Relaxed structures from a DFT study of Na on Zn's site at the Se core of the 30° Shockley partial in ZnSe (F-43m)

They can include metastable forms and reference structures, such as a clean host or a free molecule. Learned potentials proposed many of the starting structures, and made any amorphous part.

The defect in the dipole's cell (NaSe288Zn287, charge +2, net moment 1 μB), relaxed in r2SCAN:
576
Lattice="21.4935 -19.6491 0.9503 20.2659 19.6491 -1.1305 0 0 16.0278" pbc="T T T"
Se 11.015 9.404 -0.524
Zn 27.246 10.251 -0.531
Se 27.241 12.687 -0.496
Se 15.709 6.131 -0.367
Zn 24.966 6.971 -0.414
Se 17.995 9.394 -0.374
Se 24.945 9.412 -0.434
Zn 13.339 10.201 -0.43
Zn 20.307 10.212 -0.376
Se 13.357 12.673 -0.431
Se 20.31 12.667 -0.354
Zn 15.686 13.472 -0.363
Zn 22.622 13.496 -0.39
Zn 22.738 3.685 -0.265
Se 22.674 6.131 -0.348
Zn 18.023 6.938 -0.34
Se 22.658 15.951 -0.312
Zn 18.067 16.766 -0.275
Se 20.451 2.854 -0.239
Se 25.247 -0.428 -0.072
Zn 20.616 0.407 -0.096
Zn 27.491 0.463 -0.093
Zn 25.429 -2.886 0.121
Se 30.203 -3.622 0.234
Zn 11.564 -2.842 0.229
Se 27.867 -6.943 0.258
Zn 30.187 -6.123 0.332
Zn 9.284 -6.12 0.525
Se 9.254 -3.68 0.615
Zn 32.553 -2.909 0.574
Se 37.229 -3.712 0.66
Zn 4.707 -2.859 0.749
Se 39.691 -0.422 0.792
Zn 37.411 0.424 0.85
Se 4.861 -0.403 0.924
Se 32.77 -0.413 0.852
Zn 2.564 0.426 0.978
Se 37.591 2.871 1.057
Zn 5.129 3.677 1.231
Zn 33.087 3.795 1.195
Se 33.072 6.211 1.254
Zn 30.74 0.669 1.4
Se 30.759 3.034 1.448
Zn 7.527 6.918 1.441
Se 9.876 2.891 1.464
Zn 28.417 7.014 1.452
Se 28.412 9.439 1.456
Zn 26.052 13.432 1.521
Na 9.703 0.145 1.65
Zn 12.193 3.627 1.619
Se 12.201 6.111 1.554
Se 26.136 6.151 1.585
Zn 14.514 6.925 1.625
Se 14.505 9.39 1.581
Se 21.46 9.384 1.626
Zn 16.824 10.197 1.627
Zn 23.765 10.199 1.577
Se 23.744 12.641 1.606
Se 16.835 12.659 1.642
Se 16.968 2.856 1.735
Se 23.905 2.851 1.747
Zn 26.167 3.716 1.662
Se 19.192 6.121 1.67
Zn 21.496 6.937 1.654
Zn 19.153 13.478 1.654
Se 19.19 15.936 1.725
Zn 21.505 16.777 1.699
Zn 19.268 3.671 1.752
Se 14.887 -0.419 1.913
Se 21.784 -0.424 1.925
Se 28.708 -0.409 1.935
Zn 17.167 0.411 1.898
Zn 24.066 0.408 1.914
Se 24.268 -16.772 2.129
Zn 19.651 -15.94 2.135
Se 19.623 -3.681 2.071
Se 26.639 -3.679 2.148
Zn 14.994 -2.862 2.096
Zn 21.93 -2.876 2.074
Se 19.711 -13.49 2.209
Zn 22.036 -12.673 2.197
Se 22.049 -10.217 2.214
Zn 17.419 -9.387 2.236
Zn 24.374 -9.418 2.243
Se 24.358 -6.953 2.195
Se 17.382 -6.941 2.202
Zn 26.677 -6.153 2.247
Zn 19.693 -6.132 2.166
Se 12.716 -3.721 2.218
Zn 28.96 -2.896 2.194
Se 26.676 -13.511 2.258
Zn 15.127 -12.638 2.283
Se 29.024 -10.25 2.341
Se 15.105 -10.203 2.308
Zn 12.762 -6.153 2.302
Zn 10.471 -9.438 2.442
Zn 31.342 -9.43 2.417
Se 31.353 -6.945 2.356
Se 10.468 -7.013 2.459
Zn 33.688 -6.172 2.518
Se 33.731 -3.692 2.58
Se 5.752 -3.781 2.744
Zn 8.071 -3.08 2.723
Zn 36.082 -2.896 2.666
Se 36.234 -0.429 2.84
Zn 40.824 0.428 2.811
Se 1.344 -0.412 2.942
Zn 33.989 0.467 2.877
Zn 5.751 0.425 3.06
Zn 36.48 3.724 3.071
Se 6.282 2.828 3.244
Se 34.155 2.893 3.18
Zn 31.919 7.006 3.28
Zn 8.704 3.577 3.438
Se 29.597 6.226 3.443
Se 7.867 -0.698 3.548
Zn 29.559 3.818 3.469
Se 8.674 6.072 3.468
Zn 11.001 6.899 3.536
Se 11.007 9.383 3.483
Zn 27.234 10.212 3.477
Se 27.227 12.642 3.508
Se 13.445 2.824 3.649
Se 15.698 6.112 3.637
Zn 24.96 6.954 3.595
Se 17.984 9.381 3.634
Se 24.932 9.392 3.573
Zn 13.33 10.19 3.576
Zn 20.296 10.196 3.633
Se 13.35 12.663 3.577
Zn 15.678 13.466 3.646
Zn 22.601 13.468 3.619
Se 27.339 2.883 3.671
Zn 15.749 3.652 3.714
Zn 22.733 3.677 3.743
Se 22.667 6.122 3.66
Zn 18.01 6.924 3.667
Se 20.291 12.65 3.654
Se 22.605 15.918 3.695
Zn 18.053 16.765 3.737
Se 20.446 2.849 3.768
Se 11.441 -0.528 3.918
Se 18.324 -0.417 3.921
Se 25.245 -0.43 3.936
Zn 13.661 0.366 3.89
Zn 20.613 0.403 3.915
Zn 27.49 0.459 3.914
Se 20.773 -16.772 4.136
Zn 23.107 -15.941 4.128
Se 16.156 -3.684 4.112
Se 23.117 -3.689 4.093
Zn 18.454 -2.864 4.068
Zn 25.427 -2.887 4.129
Se 23.181 -13.489 4.203
Zn 18.569 -12.66 4.218
Se 18.568 -10.211 4.238
Zn 20.887 -9.401 4.215
Se 20.861 -6.947 4.176
Zn 16.221 -6.129 4.209
Zn 23.177 -6.148 4.187
Se 30.203 -3.625 4.242
Se 16.249 -13.483 4.278
Zn 25.519 -12.699 4.258
Se 25.538 -10.232 4.256
Zn 13.947 -9.398 4.323
Zn 27.864 -9.428 4.331
Se 13.919 -6.96 4.304
Se 27.865 -6.948 4.266
Zn 30.185 -6.127 4.34
Zn 11.609 -2.891 4.265
Se 11.636 -10.219 4.441
Zn 9.306 -6.322 4.497
Se 9.369 -3.913 4.553
Zn 32.553 -2.91 4.583
Se 37.217 -3.717 4.669
Zn 4.64 -2.902 4.763
Se 39.672 -0.422 4.813
Se 32.772 -0.415 4.861
Zn 37.395 0.422 4.862
Se 4.577 -0.448 4.984
Zn 2.356 0.467 5.008
Se 37.582 2.87 5.066
Zn 5.13 3.653 5.246
Zn 33.087 3.794 5.208
Se 33.071 6.21 5.273
Zn 30.743 0.667 5.41
Zn 7.518 6.904 5.45
Se 9.936 2.769 5.519
Se 30.759 3.032 5.458
Zn 28.416 7.007 5.462
Se 28.412 9.431 5.468
Zn 26.066 13.457 5.525
Zn 12.252 3.635 5.624
Se 12.194 6.101 5.56
Se 26.135 6.147 5.595
Zn 14.514 6.916 5.628
Se 14.499 9.381 5.588
Se 21.463 9.386 5.633
Zn 16.819 10.191 5.634
Zn 23.769 10.205 5.584
Se 23.758 12.65 5.608
Se 16.828 12.652 5.65
Se 16.961 2.855 5.736
Zn 26.166 3.713 5.671
Se 19.192 6.12 5.677
Zn 21.495 6.937 5.662
Zn 19.146 13.471 5.663
Se 19.177 15.928 5.736
Zn 21.489 16.766 5.713
Se 23.903 2.85 5.755
Zn 19.263 3.669 5.757
Se 8.085 -0.653 5.945
Se 14.866 -0.421 5.92
Se 21.782 -0.425 5.935
Se 28.709 -0.41 5.942
Zn 10.403 0.36 5.882
Zn 17.148 0.41 5.907
Zn 24.064 0.407 5.922
Se 24.241 -16.759 6.141
Zn 19.638 -15.937 6.145
Se 19.624 -3.682 6.084
Zn 15.006 -2.859 6.119
Zn 21.93 -2.875 6.082
Se 19.705 -13.488 6.217
Zn 22.03 -12.672 6.208
Se 22.046 -10.216 6.22
Zn 17.417 -9.388 6.247
Zn 24.371 -9.418 6.25
Se 24.357 -6.954 6.201
Se 17.382 -6.942 6.216
Zn 19.693 -6.133 6.176
Se 26.638 -3.68 6.154
Zn 28.96 -2.897 6.201
Se 26.669 -13.533 6.271
Zn 15.126 -12.637 6.294
Se 29.021 -10.265 6.348
Se 15.103 -10.201 6.323
Zn 12.761 -6.17 6.323
Zn 26.676 -6.155 6.253
Se 12.735 -3.735 6.261
Zn 31.339 -9.439 6.422
Se 31.351 -6.953 6.363
Zn 10.475 -9.457 6.473
Se 10.473 -7.035 6.5
Zn 33.685 -6.177 6.526
Zn 8.136 -3.099 6.49
Se 33.729 -3.696 6.59
Se 5.797 -3.75 6.724
Zn 36.08 -2.898 6.678
Se 36.233 -0.43 6.859
Zn 5.898 0.385 6.889
Zn 40.78 0.433 6.851
Zn 33.989 0.465 6.89
Se 1.284 -0.425 6.999
Zn 36.478 3.722 7.083
Se 6.337 2.787 7.239
Se 34.154 2.892 7.192
Zn 31.919 7.014 7.299
Zn 8.729 3.556 7.482
Zn 29.561 3.821 7.479
Se 8.687 6.047 7.462
Se 29.598 6.23 7.455
Zn 11.007 6.9 7.548
Se 11.007 9.38 7.49
Zn 27.24 10.237 7.481
Se 27.236 12.67 7.511
Se 15.704 6.122 7.645
Zn 24.962 6.964 7.601
Se 17.991 9.388 7.64
Se 24.94 9.404 7.58
Zn 13.332 10.188 7.583
Zn 20.303 10.205 7.638
Se 13.351 12.662 7.584
Zn 22.617 13.483 7.621
Se 13.464 2.849 7.67
Se 27.341 2.886 7.679
Zn 15.776 3.665 7.724
Zn 22.733 3.681 7.749
Se 22.67 6.127 7.667
Zn 18.018 6.932 7.674
Se 20.305 12.659 7.658
Zn 15.679 13.465 7.655
Se 22.644 15.934 7.688
Se 20.444 2.852 7.773
Zn 18.057 16.761 7.754
Se 18.314 -0.415 7.927
Se 25.25 -0.428 7.941
Zn 13.69 0.404 7.896
Zn 20.605 0.406 7.922
Zn 27.494 0.462 7.92
Se 11.408 -0.44 7.977
Se 20.764 -16.77 8.146
Zn 23.099 -15.937 8.147
Se 16.158 -3.681 8.133
Se 23.119 -3.688 8.1
Zn 18.456 -2.862 8.081
Zn 25.428 -2.885 8.134
Se 23.175 -13.486 8.214
Zn 18.569 -12.662 8.229
Se 18.57 -10.213 8.246
Zn 20.887 -9.402 8.223
Se 20.863 -6.948 8.183
Zn 16.22 -6.128 8.222
Zn 23.178 -6.146 8.193
Se 30.202 -3.627 8.248
Zn 11.538 -2.883 8.221
Se 16.249 -13.485 8.287
Zn 25.515 -12.701 8.265
Se 25.536 -10.235 8.26
Zn 13.947 -9.392 8.34
Zn 27.862 -9.431 8.335
Se 13.917 -6.953 8.331
Se 27.865 -6.951 8.272
Zn 30.184 -6.129 8.346
Se 11.636 -10.209 8.476
Zn 9.294 -6.201 8.488
Se 9.279 -3.775 8.497
Zn 32.551 -2.912 8.591
Se 37.22 -3.718 8.679
Zn 4.686 -2.869 8.755
Se 4.756 -0.422 8.889
Se 32.77 -0.416 8.872
Se 39.669 -0.427 8.854
Zn 37.394 0.422 8.885
Zn 2.493 0.434 8.966
Se 37.584 2.869 9.075
Zn 5.155 3.635 9.237
Zn 33.087 3.797 9.219
Se 33.074 6.213 9.286
Zn 30.743 0.67 9.421
Zn 7.525 6.898 9.444
Se 30.76 3.035 9.468
Zn 28.42 7.03 9.468
Se 28.414 9.457 9.475
Zn 26.074 13.486 9.528
Se 9.951 2.827 9.551
Se 12.205 6.12 9.573
Se 26.141 6.159 9.601
Zn 14.527 6.929 9.638
Se 14.509 9.392 9.595
Se 21.47 9.394 9.639
Zn 16.829 10.2 9.641
Zn 23.774 10.219 9.59
Se 23.768 12.664 9.613
Se 16.966 2.858 9.749
Zn 12.27 3.659 9.651
Zn 26.169 3.724 9.676
Se 19.196 6.124 9.684
Zn 21.499 6.945 9.669
Se 16.843 12.662 9.657
Zn 19.163 13.481 9.669
Se 19.212 15.939 9.741
Zn 21.534 16.777 9.714
Se 8.019 -0.559 9.825
Se 23.907 2.856 9.76
Zn 19.269 3.673 9.766
Se 14.838 -0.411 9.93
Se 21.792 -0.423 9.933
Zn 10.198 0.403 9.947
Zn 17.133 0.411 9.911
Zn 24.072 0.413 9.926
Se 28.709 -0.408 9.95
Se 24.272 -16.773 10.132
Se 19.631 -3.684 10.09
Zn 14.977 -2.856 10.121
Zn 21.935 -2.874 10.09
Zn 19.641 -15.939 10.159
Se 19.706 -13.489 10.227
Zn 22.029 -12.67 10.22
Se 22.046 -10.215 10.229
Se 24.358 -6.951 10.206
Se 17.388 -6.945 10.222
Zn 19.698 -6.134 10.183
Se 12.68 -3.678 10.248
Se 26.639 -3.677 10.16
Zn 28.96 -2.895 10.207
Se 26.679 -13.543 10.262
Zn 15.129 -12.639 10.304
Se 29.024 -10.268 10.348
Se 15.109 -10.204 10.331
Zn 17.423 -9.39 10.255
Zn 24.37 -9.414 10.253
Zn 26.676 -6.15 10.257
Zn 12.739 -6.122 10.327
Zn 31.34 -9.438 10.429
Se 31.352 -6.952 10.369
Zn 10.46 -9.38 10.482
Se 10.435 -6.944 10.51
Zn 33.686 -6.176 10.533
Zn 8.097 -2.852 10.495
Se 33.731 -3.696 10.597
Se 5.811 -3.727 10.727
Zn 36.082 -2.899 10.687
Se 36.231 -0.433 10.874
Zn 6.108 0.409 10.903
Zn 40.864 0.424 10.851
Zn 33.988 0.465 10.899
Se 1.393 -0.414 10.984
Zn 36.483 3.721 11.092
Se 34.159 2.891 11.198
Se 6.34 2.844 11.257
Zn 31.914 7.038 11.3
Zn 8.714 3.602 11.503
Zn 29.561 3.83 11.485
Se 8.692 6.086 11.47
Se 29.598 6.24 11.459
Se 11.014 9.394 11.498
Zn 27.244 10.262 11.489
Se 27.233 12.698 11.523
Zn 11.015 6.916 11.563
Zn 24.967 6.977 11.608
Se 17.998 9.394 11.647
Se 24.945 9.418 11.587
Zn 13.338 10.198 11.591
Zn 20.311 10.214 11.645
Se 13.358 12.67 11.591
Zn 22.633 13.499 11.629
Se 13.466 2.857 11.688
Se 27.342 2.891 11.685
Zn 15.781 3.668 11.739
Se 15.708 6.126 11.654
Se 22.676 6.135 11.673
Zn 18.022 6.938 11.681
Se 20.319 12.67 11.666
Zn 15.688 13.471 11.66
Se 22.678 15.953 11.702
Se 20.452 2.857 11.78
Zn 22.739 3.689 11.755
Zn 18.076 16.765 11.753
Se 18.338 -0.417 11.908
Se 25.249 -0.425 11.949
Zn 13.65 0.411 11.915
Zn 20.624 0.41 11.919
Zn 27.493 0.466 11.927
Se 11.349 -0.414 11.977
Se 20.789 -16.774 12.148
Zn 23.125 -15.949 12.141
Se 16.152 -3.683 12.121
Se 23.122 -3.687 12.108
Zn 18.452 -2.864 12.079
Zn 25.43 -2.883 12.142
Se 23.185 -13.494 12.215
Zn 18.573 -12.662 12.239
Zn 20.891 -9.401 12.232
Se 20.866 -6.947 12.192
Zn 16.219 -6.128 12.221
Zn 23.181 -6.146 12.202
Zn 11.503 -2.852 12.249
Se 16.254 -13.486 12.295
Zn 25.519 -12.696 12.254
Se 18.575 -10.214 12.255
Se 25.537 -10.229 12.259
Zn 13.945 -9.385 12.337
Zn 27.862 -9.421 12.33
Se 13.912 -6.947 12.313
Se 27.865 -6.943 12.274
Se 30.202 -3.623 12.254
Zn 30.186 -6.125 12.351
Se 11.627 -10.181 12.47
Zn 9.261 -6.089 12.513
Se 9.205 -3.645 12.532
Zn 32.551 -2.91 12.597
Se 37.235 -3.713 12.684
Zn 4.73 -2.858 12.762
Se 39.704 -0.423 12.841
Se 4.907 -0.404 12.892
Se 32.766 -0.415 12.877
Zn 37.422 0.422 12.883
Zn 2.607 0.428 12.971
Se 37.597 2.869 13.08
Zn 5.144 3.687 13.239
Zn 33.087 3.797 13.219
Se 33.075 6.214 13.278
Zn 30.739 0.673 13.425
Zn 7.517 6.947 13.438
Se 30.76 3.038 13.471
Zn 28.421 7.034 13.474
Se 28.413 9.462 13.479
Zn 26.079 13.501 13.546
Se 9.92 2.827 13.555
Se 12.202 6.116 13.583
Se 26.142 6.162 13.606
Zn 14.522 6.927 13.646
Se 14.509 9.393 13.602
Se 21.474 9.401 13.647
Zn 16.83 10.202 13.647
Zn 23.779 10.227 13.599
Se 23.774 12.675 13.627
Zn 12.248 3.646 13.668
Zn 26.17 3.726 13.683
Se 19.201 6.131 13.691
Zn 21.505 6.951 13.675
Se 16.845 12.664 13.662
Zn 19.165 13.484 13.674
Se 19.218 15.943 13.746
Zn 21.54 16.783 13.718
Se 16.977 2.864 13.757
Se 23.908 2.857 13.767
Zn 19.278 3.68 13.773
Se 14.914 -0.418 13.876
Se 21.787 -0.42 13.943
Zn 17.189 0.418 13.892
Zn 24.069 0.413 13.934
Se 28.707 -0.408 13.956
Zn 10.198 0.396 13.984
Se 24.286 -16.77 14.138
Se 19.628 -3.68 14.093
Zn 14.972 -2.862 14.113
Zn 21.933 -2.872 14.095
Zn 19.657 -15.943 14.161
Se 19.715 -13.493 14.233
Zn 22.039 -12.675 14.224
Se 22.052 -10.219 14.236
Se 24.36 -6.953 14.214
Se 17.386 -6.942 14.223
Zn 19.696 -6.131 14.188
Se 12.684 -3.709 14.227
Se 26.64 -3.678 14.168
Zn 28.96 -2.894 14.215
Se 26.676 -13.5 14.264
Zn 15.13 -12.636 14.306
Se 15.109 -10.201 14.329
Se 29.022 -10.231 14.349
Zn 17.422 -9.387 14.259
Zn 24.376 -9.418 14.26
Zn 26.678 -6.153 14.266
Zn 12.745 -6.142 14.32
Zn 31.345 -9.423 14.435
Se 31.356 -6.939 14.375
Zn 10.452 -9.356 14.479
Se 10.422 -6.916 14.504
Zn 33.691 -6.169 14.538
Se 33.734 -3.69 14.601
Zn 8.12 -2.836 14.62
Zn 36.086 -2.896 14.688
Se 5.829 -3.708 14.759
Zn 40.892 0.422 14.843
Se 36.235 -0.429 14.865
Zn 6.036 0.472 14.931
Zn 33.99 0.467 14.898
Se 8.216 -0.486 15.041
Se 1.43 -0.407 14.97
Zn 36.484 3.722 15.093
Se 34.159 2.893 15.2
Se 6.309 2.898 15.254
Zn 31.917 7.021 15.294
Zn 8.701 3.672 15.508
Zn 29.559 3.825 15.489
Se 8.677 6.143 15.455
Se 29.597 6.234 15.462
Zn 11.013 6.925 15.57
Se 13.476 2.853 15.69
Se 27.34 2.888 15.691
Zn 15.778 3.676 15.743
Se 11.599 -0.467 15.851
Se 18.325 -0.412 15.929
Zn 13.8 0.407 15.877
Zn 23.129 -15.952 16.147
Se 16.151 -3.68 16.12
Se 23.119 -3.688 16.114
Zn 18.45 -2.861 16.083
Se 20.794 -16.775 16.156
Se 23.191 -13.496 16.224
Zn 18.573 -12.662 16.24
Zn 20.891 -9.401 16.236
Se 20.864 -6.947 16.197
Zn 16.218 -6.126 16.224
Zn 23.18 -6.148 16.208
Se 16.253 -13.484 16.298
Zn 25.524 -12.692 16.272
Se 18.573 -10.213 16.259
Se 25.54 -10.226 16.273
Zn 13.949 -9.392 16.34
Zn 27.866 -9.423 16.35
Se 13.915 -6.955 16.313
Se 11.633 -10.201 16.446
